DFT results

Within PET-MAD (on structures that it relaxed, not DFT), the (001) surface of TaW3B4 (Amm2) is found to have a barrier to splitting gaseous H2O by a learned potential, which relaxed the structures of 0.13 eV and a barrier to splitting adsorbed H2O by a learned potential, which relaxed the structures of 0.94 eV.